Computed values

Q: What does r2SCAN with HSE06's shift give for melt-quenched amorphous (Al2O3)0.22(HfO2)0.439(SiO2)0.341 (remark: a learned potential made the glass)?
A: The theoretical Tauc gap energy ET is 6.04 eV and the RI at 633 nm is 1.785.

Q: What does r2SCAN with HSE06's shift give for melt-quenched amorphous Ge35Te15S50 (at.%) (remark: a learned potential made the glass)?
A: The RI at 1550 nm is 2.512.

Q: What does r²SCAN give for melt-quenched amorphous (La2O3)0.61(Ta2O5)0.33(Al2O3)0.06 (remark: a learned potential made the glass)?
A: The DC dielectric constant is 23.0.

Task: estimate the r2SCAN with HSE06's shift result for melt-quenched amorphous (In2O3)0.235(SnO2)0.296(ZnO)0.259(HfO2)0.21 (remark: a learned potential made the glass).
Answer: RI at 633 nm 2.075

Q: What does r2SCAN+rVV10 give for amorphous Nb67La33 oxide (remark: a learned potential made the glass)?
A: The gravimetric density is 5.206 g/cm³, the Young's modulus E is 74.6 GPa, the average coordination number of the cations is 6.30, the mean bond distance is 2.180 Å and the ΔEf is -3.19 eV/atom.

Q: What does r²SCAN give for melt-quenched amorphous Si0.51Al0.49O1.21N0.36 (remark: a learned potential made the glass)?
A: The DC dielectric constant is 7.32.

Task: estimate the r2SCAN with HSE06's shift result for melt-quenched amorphous In2O3–SnO2–ZnO (44.9 mol% In2O3, 34.8 mol% SnO2, 20.3 mol% ZnO) (remark: a learned potential made the glass).
Answer: RI at 633 nm 2.145

Q: What does r2SCAN+rVV10 give for melt-quenched amorphous (ZnO)0.701(Al2O3)0.201(Ga2O3)0.097 (remark: a learned potential made the glass)?
A: The gravimetric density is 4.545 g/cm³, the Young's modulus E is 101 GPa, the average coordination number of the cations is 4.21, the mean bond distance is 1.902 Å and the ΔEf is -2.20 eV/atom.

Task: estimate the r2SCAN with HSE06's shift result for amorphous La65Hf35 oxynitride with 22% N (remark: a learned potential made the glass).
Answer: theoretical Tauc gap energy ET 3.45 eV and RI at 633 nm 2.242

Q: What does r2SCAN with HSE06's shift give for melt-quenched amorphous (SiO2)0.788(La2O3)0.127(B2O3)0.085 (remark: a learned potential made the glass)?
A: The RI at 633 nm is 1.629.

Task: estimate the r²SCAN result for melt-quenched amorphous (In2O3)0.224(ZnO)0.449(Ga2O3)0.136(SiO2)0.19 (remark: a learned potential made the glass).
Answer: DC dielectric constant 12.1

Q: What does r2SCAN+rVV10 give for melt-quenched amorphous (Nb2O5)0.147(GeO2)0.153(Al2O3)0.029(TeO2)0.671 (remark: a learned potential made the glass)?
A: The gravimetric density is 4.996 g/cm³, the Young's modulus E is 54.9 GPa, the average coordination number of the cations is 4.49, the mean bond distance is 1.926 Å and the ΔEf is -1.75 eV/atom.

Task: estimate the r2SCAN+rVV10 result for amorphous Al60Si27Ca13 oxynitride with 49% N (remark: a learned potential made the glass).
Answer: gravimetric density 3.009 g/cm³, Young's modulus E 165 GPa, average coordination number of the cations 4.45, mean bond distance 1.931 Å and ΔEf -2.22 eV/atom

Task: estimate the r2SCAN with HSE06's shift result for melt-quenched amorphous As37Te24Se39 (at.%) (remark: a learned potential made the glass).
Answer: RI at 1550 nm 3.412

Q: What does r2SCAN with HSE06's shift give for melt-quenched amorphous Si0.71Al0.29O1.13N0.48 (remark: a learned potential made the glass)?
A: The theoretical Tauc gap energy ET is 5.73 eV and the RI at 633 nm is 1.701.

Q: What does r2SCAN+rVV10 give for melt-quenched amorphous (In2O3)0.342(GeO2)0.349(SiO2)0.309 (remark: a learned potential made the glass)?
A: The gravimetric density is 5.099 g/cm³, the Young's modulus E is 79.4 GPa, the average coordination number of the cations is 4.86, the mean bond distance is 1.959 Å and the ΔEf is -2.06 eV/atom.

Task: estimate the r2SCAN with HSE06's shift result for melt-quenched amorphous Ge16Sb5Te71S8 (at.%) (remark: a learned potential made the glass; this method failed a lab check: Tauc gap, between like materials).
Answer: theoretical Tauc gap energy ET 0.647 eV

Task: estimate the r2SCAN with HSE06's shift result for melt-quenched amorphous (SnO2)0.419(In2O3)0.203(Ga2O3)0.149(WO3)0.23 (remark: a learned potential made the glass).
Answer: theoretical Tauc gap energy ET 3.34 eV and RI at 633 nm 2.021

Task: estimate the r²SCAN result for amorphous Si75La25 oxynitride with 67% N (remark: a learned potential made the glass).
Answer: DC dielectric constant 13.4

Q: What does r²SCAN give for melt-quenched amorphous (SiO2)0.637(ZrO2)0.264(Al2O3)0.099 (remark: a learned potential made the glass)?
A: The DC dielectric constant is 6.73.

Task: estimate the r2SCAN with HSE06's shift result for amorphous Ge39Si17Se44 (remark: a learned potential made the glass).
Answer: RI at 1550 nm 3.322

Task: estimate the r2SCAN+rVV10 result for melt-quenched amorphous (Ta2O5)0.55(ZrO2)0.333(Lu2O3)0.117 (remark: a learned potential made the glass).
Answer: gravimetric density 7.559 g/cm³, Young's modulus E 103 GPa, average coordination number of the cations 6.04, mean bond distance 2.052 Å and ΔEf -3.25 eV/atom

Q: What does r2SCAN+rVV10 give for amorphous Ge20Se55Te25 (remark: a learned potential made the glass)?
A: The gravimetric density is 4.641 g/cm³, the Young's modulus E is 16.4 GPa, the average number of nearest neighbors per atom is 2.44, the mean bond distance is 2.473 Å and the ΔEf is -0.0830 eV/atom.

Q: What does r²SCAN give for melt-quenched amorphous (SiO2)0.578(SrO)0.353(Al2O3)0.07 (remark: a learned potential made the glass)?
A: The formation energy E_f is -3.101 eV/atom.

Q: What does r²SCAN give for melt-quenched amorphous (Al2O3)0.287(HfO2)0.308(ZrO2)0.294(Sc2O3)0.112 (remark: a learned potential made the glass)?
A: The DC dielectric constant is 16.4.

Task: estimate the r2SCAN with HSE06's shift result for melt-quenched amorphous ZnO–SnO2 (78 mol% ZnO, 22 mol% SnO2) (remark: a learned potential made the glass).
Answer: RI at 633 nm 2.091

Task: estimate the r2SCAN+rVV10 result for melt-quenched amorphous Ge50Se50 (remark: a learned potential made the glass).
Answer: gravimetric density 4.778 g/cm³, Young's modulus E 30.4 GPa, average number of nearest neighbors per atom 3.01, mean bond distance 2.483 Å and ΔEf -0.117 eV/atom

Task: estimate the r2SCAN with HSE06's shift result for melt-quenched amorphous Ge18Sb15Te51Se16 (at.%) (remark: a learned potential made the glass; this method failed a lab check: Tauc gap, between like materials).
Answer: theoretical Tauc gap energy ET 0.776 eV

Q: What does r2SCAN+rVV10 give for melt-quenched amorphous (HfO2)0.522(La2O3)0.186(TiO2)0.236(Y2O3)0.056 (remark: a learned potential made the glass)?
A: The gravimetric density is 7.016 g/cm³, the Young's modulus E is 114 GPa, the average coordination number of the cations is 6.42, the mean bond distance is 2.232 Å and the ΔEf is -3.70 eV/atom.

Q: What does r²SCAN give for melt-quenched amorphous (HfO2)0.603(ZrO2)0.339(La2O3)0.058 (remark: a learned potential made the glass)?
A: The DC dielectric constant is 21.3.

Task: estimate the r2SCAN+rVV10 result for melt-quenched amorphous Si0.83Al0.17O0.71N0.8 (remark: a learned potential made the glass).
Answer: gravimetric density 2.855 g/cm³, Young's modulus E 181 GPa, average coordination number of the cations 4.04, mean bond distance 1.724 Å and ΔEf -1.91 eV/atom

Task: estimate the r²SCAN result for amorphous In60Mg28Zn7Ge5 oxide (remark: a learned potential made the glass).
Answer: DC dielectric constant 13.3